First-principles data

Within DFT (r2SCAN), amorphous Hf49Zr22Al16Y13 oxide (remark: a learned potential made the glass) is found to have a static dielectric constant of 18.0.
a-Hf0.58Si0.3Zr0.12O0.94N0.71 was studied in DFT (r2SCAN) (remark: a learned potential made the glass), where its static dielectric constant equals 19.2.
Within DFT (r2SCAN), amorphous Hf54La46 oxide (remark: a learned potential made the glass) is found to have a static dielectric constant of 22.3.
a-Si0.57Al0.31Ca0.12O1.32N0.27 was studied in DFT (r2SCAN) (remark: a learned potential made the glass), where its static dielectric constant equals 6.96.
a-La2O3–Nb2O5–TiO2 (39.2 mol% La2O3, 27.5 mol% Nb2O5, 33.3 mol% TiO2) was studied in DFT (r2SCAN) (remark: a learned potential made the glass), where its static dielectric constant equals 23.1.
Within DFT (r2SCAN), a-Hf0.62Mg0.23Zr0.15O1.06N0.48 (remark: a learned potential made the glass) is found to have a static dielectric constant of 21.4.
Within DFT (r2SCAN), a-HfO2-ZrO2-TiO2 (molar ratio 41:35:24) (remark: a learned potential made the glass) is found to have a static dielectric constant of 22.8.
a-In2O3-SiO2 (molar ratio 70.9:29.1) was studied in DFT (r2SCAN) (remark: a learned potential made the glass), where its static dielectric constant equals 13.7.